Computed values

At the LAK ΔSCF on r2SCAN geometries level, an O atom (neighbours Zn at 1.92 Å (which has 3 O), Zn at 1.98 Å (4 O), In at 2.11 Å (5 O), In at 2.57 Å (5 O); 2.47 Å from the defect) at interstitial H (charge -1; as H on metal; nearest metals In at 1.7 Å, Zn at 1.8 Å, In at 2.1 Å, In at 3.3 Å and In at 3.4 Å) in non-crystalline In-Zn oxide of metal composition In:Zn = 2:1 (remark: not checked against measurements; a learned potential made the glass; usually not the lowest form at this charge; without the cell's charged background, about 0.2 eV higher per unit of positive charge) shows a XPS chemical shift ΔEb of the O 1s level relative to its mean in the defect-free film of -0.21 eV.
At the PBEsol level, randomly distributed substitutional Ti on Al sites in Al₃Ti (I4/mmm) (D022 structure, 6.2 per 100 lattice sites, or 8% of the Al sites, begun with parallel moments) (remark: relaxed without spin) shows a typical Ti–Ti NN distance of 2.82 Å, a typical separation of Ti from its nearest Al neighbour of 2.70 Å and a typical Al–Al NN distance of 2.72 Å.